{"compound": "gas-phase reaction Ru(cyclo[CHCHCHCHN])(EtCp) + C6H5OH → Ru(OC6H5)(cyclo[CHCHCHCHN]) + EtCpH", "system": "second reactant: a molecular model of a phenolic hydroxyl; surface modeled: an oxidised carbon mask, or a resist; EtCpH: 1-ethylcyclopentadiene", "method": "transition-state theory with Eckart tunneling on ωB97M-V//ωB97X-D3(BJ)", "remark": "not checked against measurements; part of the path wasn't followed, so the barrier may be higher", "log10 of the reaction probability per collision (100 °C, high-pressure limit)": -32.7, "log10 of the reaction probability per collision (200 °C, high-pressure limit)": -27.1, "log10 of the reaction probability per collision (300 °C, high-pressure limit)": -23.5, "log10 of the reaction probability per collision (400 °C, high-pressure limit)": -20.9}
{"compound": "gas-phase proton-transfer reaction MoO(CH3O)2Cl2 + CH3OH → MoO(CH3O)3Cl + HCl", "method": "transition-state theory with Eckart tunneling on ωB97M-V//ωB97X-D3(BJ)", "remark": "this method missed its lab check on rates", "log10 of the reaction probability per collision (100 °C, high-pressure limit)": -5.1, "log10 of the reaction probability per collision (200 °C, high-pressure limit)": -5.1, "log10 of the reaction probability per collision (300 °C, high-pressure limit)": -5.1, "log10 of the reaction probability per collision (400 °C, high-pressure limit)": -5.1}